Calculated properties

According to HSE06 hybrid DFT, tetragonal Cu2 Mn1 Pt1 (#139) (+4.5% uniaxial strain parallel to [110]) has a calculated band gap of 0.00 eV.

At the HSE06 hybrid DFT level, trigonal Al1 N2 Sc1 (#156) (pressure: 7.5 GPa) shows a calculated band gap of 4.54 eV.

At the DFT (PBEsol) level, trigonal C2 Ge3 Sn1 (#156) (-1.6% biaxial strain parallel to (0001)) shows an average volume per atom of 16.4 Å3/atom.

At the SevenNet-l3i5+D3(BJ) (machine-learned potential) level, CaSc2O4 (Fd-3m) (remark: without LO-TO splitting) shows a highest optical phonon frequency at Γ of 612 cm^-1.

According to r2SCAN meta-GGA, orthorhombic As1 P1 Ta1 V1 (#44) has a calculated density of 9.160 g/cm3, an average nearest-neighbor distance ⟨dNN⟩ of 2.457 angstrom, an a of 3.258 angstrom, a lattice constant b of 3.359 angstrom, a unit-cell edge length c of 11.19 angstrom and a ⟨dNN⟩ (V site, 6-fold coordination) of 2.470 angstrom.

According to rSCAN, orthorhombic S1 Se1 Sn1 (#24) has an average volume per atom of 30.7 Å3/atom.

At the r2SCAN meta-GGA level, hexagonal Bi1 P1 Sc2 (#194) (+0.5% biaxial strain parallel to (11-20)) shows an average volume per atom of 22.7 Å3/atom.

According to r2SCAN meta-GGA, monoclinic B2 Fe2 Ga1 (#10) has an average volume per atom of 9.1 Å3/atom.